Compound, System, Functional, "Shortest interfacial N-Ta bond, adsorbate N to substrate Ta [Å]", Largest change in C–N bond distance upon adsorption [Å], Largest change in C-C bond length on adsorption [Å]
phenylamine on clean TaC(100), "coverage 0.78 per nm², intact", r2SCAN+rVV10, 2.41, 0.035, -0.012